Computed values

Crystal; Symmetry; Case; Functional; Remark; Result
W2AuPd3; Pmm2, no. 25; uniaxial strain ε = +0.8% along [001]; r2SCAN+D3(BJ)+SOC; -; volume 15 Å³ per atom
KLaBaF6; P3; -; PET-MAD-S 1.6 (machine-learned potential); "doubtful; without LO-TO splitting"; highest zone-center phonon 399 cm⁻¹
TiMnRhPb; F-43m, no. 216; -; DFT-LDA; -; lowest optical phonon at the zone centre (negative if imaginary) 182.5 cm⁻¹
Lu2O2Te; P-3m1, no. 164; -; GGA-PBEsol; without LO-TO splitting; highest zone-center phonon 465 cm⁻¹
KBSiS4; I-4, no. 82; -; GGA-PBEsol; -; "lowest optical phonon at the zone centre (negative if imaginary) 69.69 cm⁻¹; mean electronic relative permittivity 4.978; mean lattice thermal conductivity at 300 K 2.062 W/(m K); lattice thermal conductivity across the c axis at 300 K 2.382 W/(m K); lattice thermal conductivity along the c axis at 300 K 1.422 W/(m K); mean lattice thermal conductivity at 300 K with a single isotope of each element 2.066 W/(m K)"
Ba2Sb; Fm-3m, no. 225; -; r2SCAN-L; -; "density of states within about 0.2 eV of the Fermi level 0.753 states/eV per atom; mean Fermi velocity 3.483 10⁵ m/s"
Cd3HgBe2Te6; P3m1; -; GGA-PBEsol; -; bulk modulus 45 GPa
Rh2CuTi3; Cmmm, no. 65; -; DFT-LDA; -; density of states within about 0.2 eV of the Fermi level 0.936 states/eV per atom